Mo(110) (bare) against a-Si3N4 terminated by NH2 at 4.3 per nm² and NH at 4.3 per nm², initial uptake of bis(cyclopentadienyl)dihydridomolybdenum after the inhibitor bis(dimethylamino)dimethylsilane (100 Pa; a full layer wherever it stays), at 10 Pa precursor
functional: transition-state theory on rev-vdW-DF2//r²SCAN+rVV10 (no better than guessing on published processes)
remark: this method missed its lab check on sticking probabilities; first steps on ideal surfaces, not a film's selectivity; one patch of a glass that a learned potential made; the slab has a lower form; this approach missed its lab check on selectivity; uptake on Mo(110) is rough
log10[uptake rate on Mo(110) / uptake rate on Si3N4] at 150 °C: 5.2
log10[uptake rate on Mo(110) / uptake rate on Si3N4] at 250 °C: 4.3
log10[uptake rate on Mo(110) / uptake rate on Si3N4] at 350 °C: 3.7